Task: estimate the transition-state theory on rev-vdW-DF2//r2SCAN+rVV10 (no better than guessing on published processes) result for the initial uptake of tricarbonyl(trimethylenemethane)ruthenium after the inhibitor acetic acid (100 Pa; a layer with a one-molecule gap in each cell wherever it stays) on bare Ru(0001) compared with β-Si$_3$N$_4$(0001) terminated by 6.0 OH and 6.0 NH groups per nm² (gas-phase precursor at a pressure of 10 Pa) (remark: this method missed its lab check on sticking probabilities; first steps on ideal surfaces, not a film's selectivity; the limits are for a further step that takes 1 s or no time; the slab has a lower form; this approach missed its lab check on selectivity; uptake on Ru(0001) is rough; uptake on hydroxylated Si3N4 may be too low).
Answer: lower-bound estimate of the decadic logarithm of the uptake-rate ratio of Ru(0001) to hydroxylated Si$_3$N$_4$ at 250 °C -9.5, lower-bound estimate of the decadic logarithm of the uptake-rate ratio of Ru(0001) to hydroxylated Si$_3$N$_4$ at 350 °C -8.0, upper bound on log10 of the Ru(0001):hydroxylated Si$_3$N$_4$ uptake-rate ratio at 250 °C -7.0 and upper bound on log10 of the Ru(0001):hydroxylated Si$_3$N$_4$ uptake-rate ratio at 350 °C -5.0